Simulation summary

With DFT-r2SCAN, we obtain for a film with its surfaces parallel to the (001) planes of WCr$_2$ intermetallic (roughly 13 Å in thickness, outermost Cr sites occupied by Mo) a density of states within about 0.2 eV of the Fermi level of 0.726 states/eV per atom. With r2SCAN+rVV10, we obtain for a (11$\bar{2}$0) slab of CoNiAl$_6$ intermetallic (space group R3m) (t$_{film}$ = 5.5 Å) a density of states within about 0.2 eV of the Fermi level of 0.528 states/eV per atom, a spin polarisation near the Fermi level of -30.72 % and a largest spin moment on one atom of 1.956 μB. Calculations on Mg$_2$Ag$_3$In intermetallic (space group P$\bar{3}$m1) with DFT-HSE06 yield a density of states within about 0.2 eV of the Fermi level of 0.207 states/eV per atom. With r2SCAN+rVV10, we obtain for the (110) surface of Ta5Fe (space group P4/mmm) (9.0 Å film) a density of states within about 0.2 eV of the Fermi level of 0.938 states/eV per atom, a spin polarisation near the Fermi level of -4.13 % and a largest spin moment on one atom of 2.159 μB.